DFT results

We ran r2SCAN meta-GGA on a zinc substitutional on cobalt (Zn_{Co}) (site 2 of 2) in NbWIr3Co3 in Amm2, orthorhombic (1/12 substitution) and found that its a is 4.331 Å, its unit-cell edge length b is 5.436 Å, its c-axis length is 9.195 Å, its average of the 12 shortest interatomic distances from the doping site is 2.686 Å and its ΔV/V (per-atom volumes) is 0.674 %.
When the (100) surface of ZrAg2 in I4/mmm (7.0 Å film) is calculated with HSEsol, the DOS near EF (about ±0.2 eV) is 0.530 states/eV per atom.
We ran r2SCAN+rVV10 on the (100) surface of WPtCu in P4/nmm (4.1 Å film) and found that its work function φ is 4.66 eV.
We ran r2SCAN meta-GGA on a lead substitutional on indium (Pb_{In}) (site 3 of 5) in In5Ga2P7 in P1, triclinic (1/10 substitution) and found that its a is 4.095 Å, its unit-cell edge length b is 7.081 Å, its c-axis length is 12.41 Å, its average of the 4 shortest interatomic distances from the doping site is 2.698 Å and its ΔV/V (per-atom volumes) is 1.788 %.
We ran rVV10 on a neutral Hf vacancy (next to 6 Te) in Hf2TaSe3Te3 in P3m1 (36-atom cell) and found that its DOS near EF (about ±0.4 eV) is 0.490 states/eV per atom.
When a neutral N vacancy in Hf3GaN in Cmcm (30-atom cell) is calculated with r2SCAN meta-GGA, the DOS near EF (about ±0.4 eV) is 0.531 states/eV per atom.
We ran HISS on Pd3Au3Ag3In5Sn in R3, rhombohedral and found that its DOS near EF (about ±0.4 eV) is 0.306 states/eV per atom.
When a ruthenium substitutional on rhodium (Ru_{Rh}) (next to 12 Rh) in TaRh7 in Fm-3m, cubic (1/28 substitution) is calculated with HSE06 hybrid DFT (remark: doubtful: it includes the strain energy of another functional's geometry), the ΔE_sub is -0.18 eV.
When a (100)-oriented surface of CaO3 in Aea2, orthorhombic (11.3 Å thick film) is calculated with HSE06 hybrid DFT, the calculated lowest direct bandgap is 4.572 eV.
We ran r2SCAN meta-GGA on Rh3Sn in Fmmm, orthorhombic and found that its θD^el is 366.3 K.
When a carbon substitutional on nitrogen (C_{N}) in CaNiN in P42/mmc, tetragonal (1/8 substitution) is calculated with DFT (PBEsol), the DOS near EF (about ±0.4 eV) is 0.452 states/eV per atom.
When Cu4Ga3AlO8 in P-3m1 is calculated with r2SCAN meta-GGA, the enthalpy of formation is -1.70 eV atom⁻¹.
When a (100)-oriented surface of V5Al in Cmmm, orthorhombic (4.3 Å thick film) is calculated with DFT (PBEsol), the DOS near EF (about ±0.2 eV) is 1.214 states/eV per atom.
We ran BEEF-vdW on a neutral zinc-on-platinum antisite (Zn_{Pt}) in RhPt2Zn in Cmmm, orthorhombic (32-atom supercell, elemental reference states) (remark: doubtful: it includes the strain energy of another functional's geometry) and found that its energy of formation is -0.21 eV.
When a germanium substitutional on arsenic (Ge_{As}) in ordered Hf0.5Zr0.5AsS in C2, monoclinic (1/10 substitution) is calculated with BEEF-vdW (remark: doubtful: it includes the strain energy of another functional's geometry), the ΔE_sub is 0.87 eV.
When the (100) surface of LaGe in Cmcm (4.5 Å film) is calculated with DFT (PBEsol), the surface energy per unit area is 1.26 J m⁻².
When a neutral titanium vacancy defect (Vac_{Ti}) (site 1 of 2) in Ti3Ta3Ge4 in C2, monoclinic (30-atom supercell, elemental reference states) is calculated with r2SCAN meta-GGA, the energy of formation is 3.18 eV.
We ran DFT (PBEsol) on a neutral aluminum-on-lanthanum antisite (Al_{La}) in La2Ag3GaAl4 in P-4m2, tetragonal (30-atom supercell, elemental reference states) and found that its energy of formation is 3.42 eV.
When tetragonal GeS2 in I-42d is calculated with evGW0@r2SCAN, the calculated largest spacing between adjacent energy levels near the Fermi level is 3.998 eV and the calculated HOMO-LUMO energy gap ΔEHL is 3.998 eV. When GeS2 (phase not stated) is measured, the band gap is 3.4 eV.
We ran HSE06 hybrid DFT on the (001) surface of SrZnCl4 in I41/a (14.3 Å film) and found that its surface energy per unit area is 0.17 J m⁻².
We ran DFT (PBEsol) on ordered Zn0.25Cd0.25Hg0.5Te in Cm, monoclinic and found that its volume per atom is 32.9 A^3/atom.
When a (11-20)-oriented surface of WMoCrC3 in P3m1, trigonal (5.7 Å thick film) is calculated with HSEsol (remark: doubtful: it includes the strain energy of another functional's geometry), the surface energy per unit area is 3.94 J m⁻².
We ran r2SCAN+SOC on a vanadium substitutional on niobium in Nb4O5 in P42/nmc, tetragonal (1/16 substitution) and found that its DOS near EF (about ±0.4 eV) is 0.313 states/eV per atom.
When a (010)-oriented surface of CaAl2O4 in P21/m, monoclinic (7.5 Å thick film) is calculated with r2SCAN meta-GGA, the E_vac − E_CBM is 1.02 eV.